Calculated properties

At the rev-vdW-DF2 level, gaseous Mo(C11H19N2)3(NMe2) (C11H19N2 has SMILES CC(C)(C)c1cc(C(C)(C)C)[n-]n1) (from the crystal with space group P-1, 2 formula units per primitive cell, an ordered model of a disordered crystal) shows a net dipole moment of 2.90 D and a d<sub>avg</sub>(Mo–N) of 2.164 Å.